| crystal | space group | system | theory | remark | result |
|---|---|---|---|---|---|
| AgPt$_3$ | I4/mmm, no. 139 | - | HSE06 | - | density of electronic states g(E) within roughly 0.4 eV on either side of the Fermi level 0.801 states/eV per atom |
| LaNiO3 | R-3c | V substituting for La, 1 in 8 | r2SCAN | doubtful | density of electronic states g(E) within roughly 0.4 eV on either side of the Fermi level 0.134 states/eV per atom; total spin magnetic moment of the cell 10 μ_B; max. atomic spin moment m$_s$ 1.318 μ_B |
| ScTeS | Cmcm, no. 63 | - | r2SCAN+SOC | - | density of electronic states g(E) within roughly 0.4 eV on either side of the Fermi level 0.271 states/eV per atom |
| Sn$_5$InAg$_3$Au$_3$Pd$_3$ | R3, no. 146 | - | r2SCAN | - | density of electronic states g(E) within roughly 0.4 eV on either side of the Fermi level 0.278 states/eV per atom |
| GaIn$_3$Sb$_4$ | C2, no. 5 | Te at the Sb position (TeSb) (site 1 of 2), 1 in 12 | PBEsol | - | density of electronic states g(E) within roughly 0.4 eV on either side of the Fermi level 0.425 states/eV per atom |
| Ca2RhAl3 | R-3m | - | LDA | - | density of electronic states g(E) within roughly 0.4 eV on either side of the Fermi level 0.523 states/eV per atom |
| SnAl$_5$CaBa$_4$ | P-6m2, no. 187 | Bi at the Sn position (BiSn), 1 in 4 | HSE06 | - | density of electronic states g(E) within roughly 0.4 eV on either side of the Fermi level 0.228 states/eV per atom |
| CrW$_4$Ta$_3$ | P4/mmm, no. 123 | Mo at the Cr position (MoCr), 1 in 4 | r2SCAN | - | density of electronic states g(E) within roughly 0.4 eV on either side of the Fermi level 0.548 states/eV per atom |